{"formula": "dried amorphous SiO2 substrate with exposed, strained silicon sites and 1.4 × 10¹⁴ free OH groups per cm²", "case": "surface Si atom (bonded to 3 O, and to Cl of the adsorbate; 1.5 Å below the adsorbate-free surface's top heavy atom) beside reacted HfCl4 (split into Cl3Hf (on O) and Cl (on Si)), surface coverage 0.69 nm⁻²", "xc": "HSE06 ΔSCF on r2SCAN+rVV10 geometries", "remark": "its lab check passed, but had no case like this; one small patch, and a learned potential made the glass; the surface is metastable, as it has a lower form; other products may be lower", "binding energy Eb of the silicon 2p3/2 level with respect to the vacuum level of the surface without adsorbates (calibrated to one measured line) [eV]": 109.23, "Si 2p3/2 relative binding energy (substrate line set to zero) [eV]": 0.38}
{"formula": "β-Si3N4(0001) with 6.0 NH2 and 6.0 NH per nm²", "xc": "r2SCAN ΔSCF on r2SCAN+rVV10 geometries", "remark": "its lab check passed, but had no case like this", "Si 2p3/2 core-level binding energy of an interior atom about 4 Å below the surface (relative to vacuum, calibrated against one experimental peak) [eV]": 104.67, "N 1s core-level binding energy of an interior atom about 4 Å below the surface (relative to vacuum, calibrated against one experimental peak) [eV]": 400.42}